Computed values

Task: estimate the r2SCAN result for Na2InGaTe4 (Amm2).
Answer: volume 36.1 Å³/atom

Q: What does PBEsol give for MgCuZn$_{2}$Se$_{4}$ (I$\bar{4}$2m)?
A: The volume is 22.7 Å³/atom.